r2SCAN+D3(BJ) run on Au3Ag (I4/mmm) finished: ρλ perpendicular to the c-axis = 9.769 10⁻¹⁶ Ω m², ρλ along the c-axis = 9.100 10⁻¹⁶ Ω m²
GGA-PBEsol run on BaPtSb (P6̄m2, #187) finished: ρλ perpendicular to the c-axis = 12.79 10⁻¹⁶ Ω m², ρλ along the c-axis = 52.11 10⁻¹⁶ Ω m²
GGA-PBEsol run on V₃Al (P4/mmm, #123) finished: ρλ perpendicular to the c-axis = 9.660 10⁻¹⁶ Ω m², ρλ along the c-axis = 20.18 10⁻¹⁶ Ω m²
GGA-PBEsol run on Zr₄PdAg (P4/mmm, #123) finished: ρλ perpendicular to the c-axis = 15.38 10⁻¹⁶ Ω m², ρλ along the c-axis = 25.31 10⁻¹⁶ Ω m², polycrystalline Poisson's ratio ν (Hill average) = 0.329, longitudinal sound velocity v_l (polycrystalline) = 4.838 km/s, transverse sound velocity v_t of the polycrystalline aggregate = 2.443 km/s, elastic Debye temperature θ_D = 300.4 K
r²SCAN run on TiZr2Al (I4/mmm) finished: ρλ perpendicular to the c-axis = 10.76 10⁻¹⁶ Ω m², ρλ along the c-axis = 24.63 10⁻¹⁶ Ω m²
r²SCAN run on WVC₂ (R3̄m, #166) finished: ρλ perpendicular to the c-axis = 5.691 10⁻¹⁶ Ω m², ρλ along the c-axis = 6.006 10⁻¹⁶ Ω m²
GGA-PBEsol run on Lu₂RuAgC (P4/mmm, #123) finished: ρλ perpendicular to the c-axis = 20.98 10⁻¹⁶ Ω m², ρλ along the c-axis = 9.501 10⁻¹⁶ Ω m², polycrystalline Poisson's ratio ν (Hill average) = 0.280, longitudinal sound velocity v_l (polycrystalline) = 4.530 km/s, transverse sound velocity v_t of the polycrystalline aggregate = 2.506 km/s, elastic Debye temperature θ_D = 320.0 K
GGA-PBEsol run on Pt₃Au (P6̄m2, #187) finished: ρλ perpendicular to the c-axis = 4.751 10⁻¹⁶ Ω m², ρλ along the c-axis = 11.99 10⁻¹⁶ Ω m²
SCAN+rVV10 run on BeAu2 (I4/mmm) finished: ρλ perpendicular to the c-axis = 8.437 10⁻¹⁶ Ω m², ρλ along the c-axis = 8.218 10⁻¹⁶ Ω m²
r²SCAN run on HfAu₂Mg (P4/mmm, #123) finished: ρλ perpendicular to the c-axis = 8.689 10⁻¹⁶ Ω m², ρλ along the c-axis = 11.96 10⁻¹⁶ Ω m²
GGA-PBEsol run on Ca₄GaP (P4/mmm, #123) finished: ρλ perpendicular to the c-axis = 38.03 10⁻¹⁶ Ω m², ρλ along the c-axis = 71.52 10⁻¹⁶ Ω m², polycrystalline Poisson's ratio ν (Hill average) = 0.274, longitudinal sound velocity v_l (polycrystalline) = 5.010 km/s, transverse sound velocity v_t of the polycrystalline aggregate = 2.797 km/s, elastic Debye temperature θ_D = 302.3 K
GGA-PBEsol run on LuAuSi (P6₃mc, #186) finished: ρλ perpendicular to the c-axis = 54.63 10⁻¹⁶ Ω m², ρλ along the c-axis = 118.7 10⁻¹⁶ Ω m², polycrystalline Poisson's ratio ν (Hill average) = 0.285, longitudinal sound velocity v_l (polycrystalline) = 4.081 km/s, transverse sound velocity v_t of the polycrystalline aggregate = 2.238 km/s, elastic Debye temperature θ_D = 280.1 K
r2SCAN+rVV10 run on VRuGa (I4mm, #107) finished: ρλ perpendicular to the c-axis = 15.32 10⁻¹⁶ Ω m², ρλ along the c-axis = 20.92 10⁻¹⁶ Ω m²
GGA-PBEsol run on Mg₂Rh (I4/mcm, #140) finished: ρλ perpendicular to the c-axis = 10.14 10⁻¹⁶ Ω m², ρλ along the c-axis = 17.18 10⁻¹⁶ Ω m², polycrystalline Poisson's ratio ν (Hill average) = 0.282, longitudinal sound velocity v_l (polycrystalline) = 4.950 km/s, transverse sound velocity v_t of the polycrystalline aggregate = 2.729 km/s, elastic Debye temperature θ_D = 343.9 K
AM05 run on NbCu (P4/mmm), on the lattice of NbPt finished: ρλ perpendicular to the c-axis = 4.924 10⁻¹⁶ Ω m², ρλ along the c-axis = 10.21 10⁻¹⁶ Ω m²
r²SCAN run on LaScAl₂ (P4/mmm, #123) finished: ρλ perpendicular to the c-axis = 17.17 10⁻¹⁶ Ω m², ρλ along the c-axis = 22.38 10⁻¹⁶ Ω m²
GGA-PBEsol run on Hf₂Ru₃Ni (R3̄m, #166) finished: ρλ perpendicular to the c-axis = 9.147 10⁻¹⁶ Ω m², ρλ along the c-axis = 10.74 10⁻¹⁶ Ω m², polycrystalline Poisson's ratio ν (Hill average) = 0.359, longitudinal sound velocity v_l (polycrystalline) = 5.048 km/s, transverse sound velocity v_t of the polycrystalline aggregate = 2.370 km/s, elastic Debye temperature θ_D = 320.5 K
r²SCAN run on V₂Al (I4/mmm, #139) finished: ρλ perpendicular to the c-axis = 7.752 10⁻¹⁶ Ω m², ρλ along the c-axis = 40.39 10⁻¹⁶ Ω m²
GGA-PBEsol run on W₂Ge (P3̄m1, #164) finished: ρλ perpendicular to the c-axis = 12.95 10⁻¹⁶ Ω m², ρλ along the c-axis = 6.018 10⁻¹⁶ Ω m²
r²SCAN run on AgPt₂Zn (I4̄m2, #119), lattice parameters set to RhPt₂Zn values finished: ρλ perpendicular to the c-axis = 12.55 10⁻¹⁶ Ω m², ρλ along the c-axis = 8.163 10⁻¹⁶ Ω m²
GGA-PBEsol run on AuMgCu2 (P4/mmm), on the lattice of AuAgCu2 finished: ρλ perpendicular to the c-axis = 8.013 10⁻¹⁶ Ω m², ρλ along the c-axis = 8.225 10⁻¹⁶ Ω m²
GGA-PBEsol run on Ag₂NiAl₃ (P4/mmm, #123) finished: ρλ perpendicular to the c-axis = 12.88 10⁻¹⁶ Ω m², ρλ along the c-axis = 17.02 10⁻¹⁶ Ω m², polycrystalline Poisson's ratio ν (Hill average) = 0.355, longitudinal sound velocity v_l (polycrystalline) = 5.137 km/s, transverse sound velocity v_t of the polycrystalline aggregate = 2.437 km/s, elastic Debye temperature θ_D = 335.0 K
r²SCAN run on RuCuZn₂ (P4/mmm, #123) finished: ρλ perpendicular to the c-axis = 10.56 10⁻¹⁶ Ω m², ρλ along the c-axis = 17.25 10⁻¹⁶ Ω m²
r2SCAN+rVV10 run on CoGa₂ (P4/mmm, #123) finished: ρλ perpendicular to the c-axis = 7.659 10⁻¹⁶ Ω m², ρλ along the c-axis = 15.87 10⁻¹⁶ Ω m²